{"formula": "cubic ThNiSn", "sg": "F-43m", "xc": "PBEsol", "remark": "doubtful: the gap is so narrow that the bands may be inverted", "average electron effective mass [m0]": 0.27}
{"formula": "monoclinic MgCdCu4Si2Se8", "sg": "Pm", "case": "+2% isotropic strain within the (001) plane", "xc": "PBE", "average electron effective mass [m0]": 0.10}
{"formula": "ilmenite-type MnGeO3", "case": "20 GPa", "xc": "r2SCAN", "average electron effective mass [m0]": 0.36}
{"formula": "CdCl2-type NiCl2", "xc": "rev-vdW-DF2", "remark": "doubtful", "average electron effective mass [m0]": 1.17}
{"formula": "monoclinic Na5LiF6", "sg": "C2/m", "case": "uniaxial [100] strain of -1.5%", "xc": "PBEsol", "average electron effective mass [m0]": 0.58}
{"formula": "BaPbZr2O6", "sg": "Pmm2", "case": "-2.4% uniaxial strain along [100]", "xc": "PBE", "remark": "doubtful", "average electron effective mass [m0]": 0.70}
{"formula": "monoclinic Y2HfGeO7", "sg": "Cm", "case": "5 GPa", "xc": "PBE", "average electron effective mass [m0]": 0.59}
{"formula": "Li5AgCl6", "sg": "P-3m1", "xc": "r2SCAN", "average electron effective mass [m0]": 0.81}
{"formula": "In2TeSe", "case": "sheet, -1% biaxial strain in its plane", "xc": "PBEsol", "average electron effective mass [m0]": 0.41}
{"formula": "trigonal InAl2P3", "sg": "P3m1", "xc": "PBE", "average electron effective mass [m0]": 0.36}
{"formula": "rhombohedral ordered Ge1.5Si1.5N4", "sg": "R-3m", "xc": "PBE", "average electron effective mass [m0]": 0.33}
{"formula": "21R-SiC", "case": "+1.5% biaxial (11-20) strain at constant perpendicular cell length", "observed": "unstrained SiC (α, P63mc): electron mass 0.6 m_e (averaged effective mass)", "xc": "LDA", "average electron effective mass [m0]": 0.52}